First-principles data

compound; space group; system; functional; remark; C_Q(²⁵Mg) [MHz]; net spin within the atom's Voronoi cell [electrons]
MgO; Fm-3m; N on O's site next to interstitial H, charge -1, spin 1/2, about Cs symmetry, nucleus: Mg with 1 H at 1.88 Å and 6 O at 2.08 to 2.19 Å, 1.88 Å from the atom with the most spin, mean of 2 alike; PBEsol on HSE06 geometries; this charge is never the stable one; -1.69; 0.002